Computed values

Compound & Symmetry & System & Theory & Remark & Result \\
\hline
tetragonal GeMnZr (100) surface & I4/mmm, tetragonal & 11.3 Å thick layer & DFT-r2SCAN & - & magnetic moment 1.2 μB per atom \\
hexagonal C$_{3}$Hf$_{2}$SiW$_{2}$ & P6$_{3}$/mmc, hexagonal & - & LAK & - & density of states within about 0.4 eV of the Fermi energy 0.331 states/eV per atom \\
triclinic BaF$_{8}$Sn$_{2}$V (110) surface & P$\bar{1}$, triclinic & 10.4 Å thick layer & DFT-PBEsol & doubtful: the k-mesh, or the interpolation on it, may be too coarse & magnetic moment 0.2 μB per atom \\
cubic Mn$_{4}$ScTi & F$\bar{4}$3m, cubic & - & AM05 & - & density of states within about 0.4 eV of the Fermi energy 1.256 states/eV per atom; spin polarisation near the Fermi level 25.76 %; highest spin magnetic moment among all atomic sites 0.578 μB \\
trigonal Cd$_{3}$Se$_{2}$Te & P31m, trigonal & - & DFT-HSE06 & - & calculated largest gap near E$_{F}$ 1.300 eV; calculated energy separation between the highest filled and lowest empty states 1.300 eV \\
cubic Fe$_{3}$W & Pm$\bar{3}$m, cubic & - & EAM (force field) & - & atomic volume 12 Å3/atom \\
orthorhombic Mg$_{2}$Pt$_{5}$Sb & Pbam, orthorhombic & neutral V$_\text{Pt}$ center (site 2 of 3), 32-atom host supercell & DFT (LDA) & - & density of states within about 0.4 eV of the Fermi energy 0.363 states/eV per atom \\
Pd2MgAl & P4/mmm & - & DFT-PBEsol & - & density of states within about 0.4 eV of the Fermi energy 0.368 states/eV per atom \\
trigonal CoSe & P$\bar{3}$m1, trigonal & - & MGGAC & - & density of states within about 0.4 eV of the Fermi energy 0.951 states/eV per atom \\
orthorhombic GePdS & Pca2$_{1}$, orthorhombic & neutral V$_\text{Ge}$ center, 24-atom simulation cell, with respect to the elemental phases & MACE-MPA-0 (machine-learned potential) & - & formation energy E$_{f}$ 2.0 eV \\
hexagonal Ag$_{3}$Pt$_{2}$Sc$_{3}$ & P$\bar{6}$2m, hexagonal & - & DFT-PBEsol & - & compression modulus 111 GPa \\
orthorhombic AuK$_{2}$P & Cmcm, orthorhombic & - & WC & - & calculated largest gap near E$_{F}$ 0.851 eV; calculated energy separation between the highest filled and lowest empty states 0.851 eV \\
tetragonal CdS$_{2}$Sn & P4/mmm, tetragonal & neutral S$_\text{Sn}$ center, 32-atom simulation cell, with respect to the elemental phases & PET-OMat-S (machine-learned potential) & doubtful: it includes the strain energy of another functional's geometry & formation energy E$_{f}$ 2.1 eV \\
tetragonal CeOs$_{2}$Si$_{2}$ (100) surface & I4/mmm, tetragonal & 4.2 Å thick layer & DFT-r2SCAN & - & WF 4.4 eV \\
rhombohedral Ta$_{2}$V$_{3}$W & R$\bar{3}$m, rhombohedral & neutral antisite vanadium on the W sublattice, 24-atom host supercell & HISS+SOC & - & density of states within about 0.4 eV of the Fermi energy 0.579 states/eV per atom \\
orthorhombic PdV$_{5}$ & Cmmm, orthorhombic & - & DFT-PBEsol & - & atomic volume 13 Å3/atom \\